Compound  Symmetry  System  Theory  Remark  Result  expt.
BiInPd2Zr2  No. 122  -  r2SCAN meta-GGA  doubtful  mean electron mass 0.57 electron masses  -
LiScF4  I41/a  (001) surface, 5.0 Å film  DFT-LDA  -  electron affinity 2.60 eV  -
Ta3Zr2Si4  No. 14  V_Ta^0 center (14-fold site), 36-atom cell  r2SCAN meta-GGA  -  density of states within about 0.4 eV of the Fermi level 0.337 states/eV per atom  -
Ga4NPAs2  Amm2  Si substituting for As, 1 in 8  DFT-LDA  doubtful: it includes the strain energy of another functional's geometry  substitution energy 1.27 eV  -
Al2CdTe4  No. 111  Al_Cd^0 center, 28-atom cell  r2SCAN meta-GGA  -  calculated widest gap near the Fermi level 1.755 eV; calculated gap between filled and empty levels 0.000 eV  -
MnMoV2  No. 225  Zn_Mn center, 1 in 8  HSE06 hybrid DFT  -  substitution energy -1.27 eV  -
CuAuSeS3  No. 11  -  GGA-PBEsol  without LO-TO splitting  top optical phonon 430 cm⁻¹  -
Ni9Nb2Ti4  No. 8  -  r2SCAN meta-GGA  -  volume 12.8 Å³ per atom  -
Ti2TaNi2Al5  P4/mbm  neutral Al-on-Ti antisite, 40-atom cell, from the pure elements  HSE06 hybrid DFT  doubtful: it includes the strain energy of another functional's geometry  defect formation energy 0.47 eV  -
CoIrLaO6  No. 149  -  HSE06 hybrid DFT  -  density of states within about 0.4 eV of the Fermi level 0.005 states/eV per atom; largest spin moment on one atom 1.343 μB  -
Pt2HfSe3Te3  No. 8  two-dimensional (2D) nanosheet, 2 layers  rVV10  -  electron affinity 4.78 eV  -
ZnTi2Sb3  No. 115  V_Ti^0 center, 24-atom cell  r2SCAN meta-GGA  -  density of states within about 0.4 eV of the Fermi level 0.634 states/eV per atom  -
AlIrFeNb (110) surface  No. 216  4.3 Å film  optPBE-vdW  doubtful: it includes the strain energy of another functional's geometry  surface energy 2.17 J/m²  -
RbO8  No. 123  -  TM  -  density of states within about 0.4 eV of the Fermi level 0.398 states/eV per atom  -
Bi2Sb4SeTe8  No. 156  Sb_Te^0 center (site 3 of 8), 45-atom cell, from the pure elements  r2SCAN+D3(BJ)-ATM  -  defect formation energy 1.06 eV  -
PdTi4S8  No. 12  Pd_i^0 center, 26-atom cell, from the pure elements  BEEF-vdW  doubtful: it includes the strain energy of another functional's geometry  defect formation energy 0.24 eV  -
TaCa5N4F2  No. 38  V_Ca^0 center (5-fold site), 36-atom cell, from the pure elements  r2SCAN meta-GGA  doubtful: a missing or small moment may come from starting with too little spin, or none  defect formation energy -0.70 eV  -
Cu4Y4K2Se9  No. 12  Se_i^0 center, 38-atom cell, from the pure elements  SevenNet-0 (machine-learned potential)  -  defect formation energy 0.42 eV  -
θ-Al2O3  -  P_O center (site 1 of 3), 1 in 36  GAM  -  calculated widest gap near the Fermi level 2.954 eV; calculated gap between filled and empty levels 0.465 eV  undoped Al2O3 (θ, C2/m): band gap 7.4 eV
Nb4Ta3C7  No. 166  Ti_Ta center (site 2 of 2), 11.1% Ti  r2SCAN+SOC  -  density of states within about 0.4 eV of the Fermi level 0.327 states/eV per atom  -
NaPt3O4  Pm-3n  Mn substituting for Pt, 1 in 12  r2SCAN meta-GGA  -  lattice constant a 5.685 Å; mean distance from the doped site to its 4 nearest neighbours 1.936 Å; change in volume per atom -0.770 %  -
InIr2Sc  No. 123  V_In^0 center, 32-atom cell  HISS  -  density of states within about 0.4 eV of the Fermi level 0.284 states/eV per atom  -
Y2NiF8  C2/m  (110) surface, 11.0 Å film  r2SCAN+rVV10  -  electron affinity 2.15 eV  -
In3Pd2Ca2 (110) surface  No. 12  8.0 Å film  GGA-PBEsol  -  work function 3.23 eV  -